Calculated properties

We ran LDA+SOC on monoclinic PoTeSe4 (C2, monoclinic) (remark: doubtful: it includes the strain energy of another functional's geometry) and found that its excess enthalpy over a mechanical mixture of C2 TeSe2 and C2 PoSe2 is 3.694 meV/atom.